Computed values

Calculations on Pt7BiSb2 (I4/mmm) with r2SCAN meta-GGA yield a reflectance at 450 nm of 56 %, a reflectance at 550 nm of 62 %, a reflectance at 633 nm of 60 % and a reflectance at 650 nm of 61 %. With r2SCAN meta-GGA, we obtain for Zr3Pd4Cu2 (C2/m, #12) a reflectance at 450 nm of 48 %, a reflectance at 550 nm of 48 %, a reflectance at 633 nm of 48 % and a reflectance at 650 nm of 47 %. Calculations on Y4Ni3Pt (Pmm2, #25) with r2SCAN meta-GGA yield a reflectance at 450 nm of 53 %, a reflectance at 550 nm of 56 %, a reflectance at 633 nm of 57 % and a reflectance at 650 nm of 58 %. Calculations on HoPd2Si2 (I4/mmm, #139) with r2SCAN meta-GGA yield a reflectance at 450 nm of 42 %, a reflectance at 550 nm of 52 %, a reflectance at 633 nm of 59 % and a reflectance at 650 nm of 59 %. With r2SCAN meta-GGA, we obtain for MgPdAl3 (Pnma, #62) a reflectance at 450 nm of 68 %, a reflectance at 550 nm of 68 %, a reflectance at 633 nm of 70 % and a reflectance at 650 nm of 70 %. With r2SCAN meta-GGA, we obtain for Ca2YAg9 (R-3m, #166) a reflectance at 450 nm of 60 %, a reflectance at 550 nm of 78 %, a reflectance at 633 nm of 82 % and a reflectance at 650 nm of 82 %. With r2SCAN meta-GGA, we obtain for Ti3V2Si3 (P63/mcm) a reflectance at 450 nm of 50 %, a reflectance at 550 nm of 52 %, a reflectance at 633 nm of 58 % and a reflectance at 650 nm of 59 %. Calculations on ErSb (Pm-3m, #221) with r2SCAN+rVV10 yield a reflectance at 450 nm of 42 %, a reflectance at 550 nm of 37 %, a reflectance at 633 nm of 25 % and a reflectance at 650 nm of 25 %. With r2SCAN+rVV10, we obtain for BaTe5 (Cmmm, #65) a reflectance at 450 nm of 62 %, a reflectance at 550 nm of 65 %, a reflectance at 633 nm of 67 % and a reflectance at 650 nm of 67 %. Calculations on skutterudite LaOs4Sb12 with r2SCAN meta-GGA yield a reflectance at 450 nm of 52 %, a reflectance at 550 nm of 49 %, a reflectance at 633 nm of 48 % and a reflectance at 650 nm of 48 %. With r2SCAN meta-GGA, we obtain for PdGaGe (F-43m, #216) a reflectance at 450 nm of 66 %, a reflectance at 550 nm of 58 %, a reflectance at 633 nm of 52 % and a reflectance at 650 nm of 52 %. With r2SCAN meta-GGA, we obtain for Hf2BiAs (P6_3/mmc, #194) a reflectance at 450 nm of 48 %, a reflectance at 550 nm of 43 %, a reflectance at 633 nm of 42 % and a reflectance at 650 nm of 42 %. With r2SCAN meta-GGA, we obtain for V5Cr4Fe (P4/mmm, #123) a reflectance at 450 nm of 58 %, a reflectance at 550 nm of 54 %, a reflectance at 633 nm of 51 % and a reflectance at 650 nm of 51 %. Calculations on BaPd2Al (P6_3/mmc, #194) with r2SCAN meta-GGA yield a reflectance at 450 nm of 44 %, a reflectance at 550 nm of 45 %, a reflectance at 633 nm of 54 % and a reflectance at 650 nm of 58 %. With r2SCAN meta-GGA, we obtain for Ni3GaB (P6_3/mmc, #194) a reflectance at 450 nm of 39 %, a reflectance at 550 nm of 43 %, a reflectance at 633 nm of 47 % and a reflectance at 650 nm of 49 %. With r2SCAN meta-GGA, we obtain for Sr5MgZn4 (P4/mmm) a reflectance at 450 nm of 61 %, a reflectance at 550 nm of 62 %, a reflectance at 633 nm of 59 % and a reflectance at 650 nm of 58 %. Calculations on Y3Cu2Sn4 (C2/m, #12) with r2SCAN meta-GGA yield a reflectance at 450 nm of 50 %, a reflectance at 550 nm of 50 %, a reflectance at 633 nm of 52 % and a reflectance at 650 nm of 52 %. Calculations on Sc4IrAg3 (R-3m, #166) with r2SCAN meta-GGA yield a reflectance at 450 nm of 32 %, a reflectance at 550 nm of 39 %, a reflectance at 633 nm of 49 % and a reflectance at 650 nm of 51 %. With r2SCAN meta-GGA, we obtain for Pd6PtCu5 (P2/m) a reflectance at 450 nm of 57 %, a reflectance at 550 nm of 64 %, a reflectance at 633 nm of 68 % and a reflectance at 650 nm of 69 %. With r2SCAN meta-GGA, we obtain for Ti4C2BiS (P-6m2, #187) a reflectance at 450 nm of 41 %, a reflectance at 550 nm of 52 %, a reflectance at 633 nm of 53 % and a reflectance at 650 nm of 54 %. With r2SCAN meta-GGA, we obtain for CaPd2Au (R-3m, #166) a reflectance at 450 nm of 52 %, a reflectance at 550 nm of 59 %, a reflectance at 633 nm of 61 % and a reflectance at 650 nm of 61 %. With r2SCAN meta-GGA, we obtain for V3Mn (R-3m, #166) a reflectance at 450 nm of 58 %, a reflectance at 550 nm of 60 %, a reflectance at 633 nm of 61 % and a reflectance at 650 nm of 61 %. With r2SCAN meta-GGA, we obtain for BaNi4As2 (R-3m, #166) a reflectance at 450 nm of 42 %, a reflectance at 550 nm of 45 %, a reflectance at 633 nm of 55 % and a reflectance at 650 nm of 56 %. With r2SCAN meta-GGA, we obtain for TaRu2Pt (P4/mmm, #123) a reflectance at 450 nm of 63 %, a reflectance at 550 nm of 61 %, a reflectance at 633 nm of 58 % and a reflectance at 650 nm of 57 %.